DFT results

HfZr2N (space group Immm), neutral O interstitial, 36-atom cell, from the pure elements / SevenNet-l3i5 (machine-learned potential) / E_form -4.45 eV
Sr2Pt3PdSi4 (space group #115), neutral Sr-on-Pt antisite defect (4-fold site), 30-atom host supercell, chemical potentials taken from the elemental phases / PET-OMat-S (machine-learned potential) / E_form 3.13 eV
SrHfO3 (space group #167), neutral Sr-on-Hf antisite defect, 40-atom host supercell, chemical potentials taken from the elemental phases / r2SCAN meta-GGA (remark: doubtful) / E_form 9.63 eV
LiRuF6 (space group P312), neutral H interstitial, 24-atom cell, from the pure elements / PET-OMat-S (machine-learned potential) / E_form -0.89 eV
Ba6RhPd2Au (space group #146), neutral native Pd interstitial, 30-atom host supercell, chemical potentials taken from the elemental phases / DFT (PBEsol) / E_form -0.49 eV
MgRhPdGa (space group #216), neutral vacancy on the Mg sublattice, 32-atom host supercell, chemical potentials taken from the elemental phases / r2SCAN meta-GGA / E_form 1.57 eV
Hf3RhCoCuAl3 (space group #174), neutral vacancy on the Hf sublattice, 27-atom host supercell, chemical potentials taken from the elemental phases / r2SCAN+rVV10 (remark: doubtful: it includes the strain energy of another functional's geometry) / E_form 3.89 eV
NbVC (space group #156), neutral vacancy on the C sublattice (next to 6 V), 36-atom host supercell, chemical potentials taken from the elemental phases / r2SCAN-L (remark: doubtful: it includes the strain energy of another functional's geometry) / E_form 3.06 eV
Mo3ReS5Se3 (space group Cm), neutral S vacancy (site 5 of 5), 24-atom cell, from the pure elements / r2SCAN meta-GGA (remark: doubtful: it includes the strain energy of another functional's geometry) / E_form 3.08 eV
Au8In (space group C2/m), neutral Au vacancy (site 2 of 3), 27-atom cell, In-rich / HSE06 hybrid DFT (remark: doubtful: it includes the strain energy of another functional's geometry) / E_form 0.24 eV
NbMn8Ru3 (space group #156), neutral Nb-on-Mn antisite defect (site 1 of 4), 36-atom host supercell, chemical potentials taken from the elemental phases / r2SCAN+rVV10 / E_form 0.97 eV
Y3Sc5N8 (space group #6), neutral vacancy on the N sublattice (site 1 of 8), 32-atom host supercell, chemical potentials taken from the elemental phases / r2SCAN meta-GGA / E_form 3.81 eV